Simulation summary

TiGeP2O [Cc, monoclinic]; r2SCAN; heat of formation -0.8 eV atom⁻¹
TaAsO [P2_1/c, monoclinic]; PBEsol; heat of formation -1.3 eV atom⁻¹
SnSi3CGe3 [Amm2, orthorhombic]; HSE06; heat of formation 0.5 eV atom⁻¹
HfCu4Ga [F-43m]; MACE-MPA-0 (machine-learned potential); heat of formation -0.1 eV atom⁻¹
Sn3TeSe5 [R3, rhombohedral]; r²SCAN+rVV10 (remark: doubtful: it relaxed to a cell whose proportions differ from the given one's by over 8%); heat of formation -0.4 eV atom⁻¹
Ag2CdGeS3Se [Cm]; PET-OMat-S+D3(BJ) (machine-learned potential); heat of formation -0.4 eV atom⁻¹
Pb4CdTeSe4 [I4/m, tetragonal]; PBEsol; heat of formation -0.5 eV atom⁻¹
AuCu2Sn [P3m1, trigonal]; PET-OMat-S (machine-learned potential); heat of formation 0.2 eV atom⁻¹
In2LuAlSe4S2 [P1, triclinic]; MACE-MPA-0+D3(BJ) (machine-learned potential); heat of formation -1.0 eV atom⁻¹
CaPb3Te2Br4 [Pm, monoclinic]; rVV10; heat of formation -1.2 eV atom⁻¹
Ti2Te5Se [Pm, monoclinic]; r2SCAN (remark: doubtful: it includes the strain energy of another functional's geometry); heat of formation -0.6 eV atom⁻¹
chalcopyrite InGaSb2; PBEsol; heat of formation -0.1 eV atom⁻¹
BaLaAgS3 [Cmcm, orthorhombic]; PBEsol; heat of formation -1.7 eV atom⁻¹
Y2MnRe3Al4C2 [Fmmm, orthorhombic]; MACE-MPA-0 (machine-learned potential); heat of formation -0.3 eV atom⁻¹
Ba2ZrHfO6 [P4/mmm, tetragonal]; r2SCAN; heat of formation -3.6 eV atom⁻¹
AgInS2 [P-4m2, tetragonal]; RPA@r²SCAN; heat of formation -0.6 eV atom⁻¹
AuCdAlS3 [Cm]; r²SCAN+SOC; heat of formation -0.7 eV atom⁻¹
Ti6CN5 [P-3m1]; r2SCAN; heat of formation -1.8 eV atom⁻¹
Ta2CrMn2Co [C2/m, monoclinic]; SevenNet-0 (machine-learned potential); heat of formation -0.2 eV atom⁻¹
V3NbN4 [I4/mmm, tetragonal]; r2SCAN; heat of formation -1.1 eV atom⁻¹
BaSr2Zn [I4/mmm, tetragonal]; r2SCAN; heat of formation -0.1 eV atom⁻¹
NaAgBr6 [R-3, rhombohedral]; rev-vdW-DF2 (remark: doubtful: it includes the strain energy of another functional's geometry); heat of formation -0.5 eV atom⁻¹
TiNb2Ru2N5 [P3m1]; vdW-DF3-opt2 (remark: doubtful: it includes the strain energy of another functional's geometry); heat of formation -0.6 eV atom⁻¹
MgZnSi2As4 [I-4, tetragonal]; PBEsol; heat of formation -0.2 eV atom⁻¹
RbMgSbI6 [P312, trigonal]; r²SCAN+D3(BJ)-ATM; heat of formation -1.2 eV atom⁻¹
SrLiIn4Pd2 [Immm]; r2SCAN; heat of formation -0.6 eV atom⁻¹
CdCN2 [R-3m, rhombohedral]; RPA@r²SCAN (remark: doubtful: it includes the strain energy of another functional's geometry); heat of formation 0.1 eV atom⁻¹
Mg2Sc6C [Fm-3m, cubic]; PBEsol; heat of formation -0.2 eV atom⁻¹
Hf4CuN2S [P-6m2, hexagonal]; r2SCAN; heat of formation -1.3 eV atom⁻¹
AlB3N4 [P-4m2]; RPA@r²SCAN; heat of formation -1.1 eV atom⁻¹
Au2Te2Se [C2/m, monoclinic]; AM05; heat of formation 0.0 eV atom⁻¹
ZrTa2VSi2 [Cm, monoclinic]; mBEEF (remark: doubtful: it includes the strain energy of another functional's geometry); heat of formation -0.5 eV atom⁻¹